Formula & Symmetry & Case & Functional & Remark & E$_{surf}$ [J m-2] \\
\hline
V$_{4}$Ga$_{2}$S$_{7}$(001) slab & C2/m, monoclinic & - & DFT-r2SCAN & - & 0.03 \\
cementite-type Co$_{3}$C(001) slab & - & - & DFT-r2SCAN & - & 2.23 \\
VMgSiO$_{4}$(110) slab & Imma, orthorhombic & - & r²SCAN+U & may be polar & 2.02 \\
Hf3VPd4Sn4 & P-43m & (210) surface & DFT-r2SCAN & - & 1.72 \\
TlInO$_{4}$H$_{2}$(011) slab & Pm, monoclinic & - & r²SCAN+rVV10 & - & 1.08 \\
BiInBa(10-11) slab & P3m1, trigonal & - & r²SCAN+rVV10 & may be polar & 0.56 \\
YNb2Al4 & I4/mmm & (103) surface & DFT-r2SCAN & - & 1.95 \\
HgAg$_{2}$GeTe$_{4}$(101) slab & I-42m, tetragonal & - & r²SCAN+rVV10 & perhaps lowered by a distortion & 0.36 \\
Ni$_{4}$ScP$_{2}$(201) slab & P4$_{2}$/mnm, tetragonal & without spin polarization & DFT-r2SCAN & - & 1.87 \\
Sn$_{2}$AlIr$_{3}$Ta$_{3}$Li(100) slab & Imm2, orthorhombic & - & DFT-r2SCAN & - & 2.32 \\
Pd$_{9}$Co$_{3}$Ti$_{3}$Sc(0001) slab & R-3m, rhombohedral & - & DFT-r2SCAN & - & 1.65 \\
InMn$_{2}$Th$_{2}$(041) slab & Cmmm, orthorhombic & - & DFT-r2SCAN & - & 1.16 \\
BaB2C4 & Ama2 & (100) surface & DFT-r2SCAN & - & 0.96 \\
Zr$_{2}$BiO$_{2}$(105) slab & I4/mmm, tetragonal & - & DFT-r2SCAN & - & 0.94 \\
LaLi$_{3}$As$_{2}$(21-30) slab & P6$_{3}$mc, hexagonal & - & DFT-r2SCAN & perhaps lowered by a distortion & 0.74 \\
TaTi$_{2}$Cu$_{3}$O$_{8}$(110) slab & P2/m, monoclinic & - & DFT-r2SCAN & - & 0.67 \\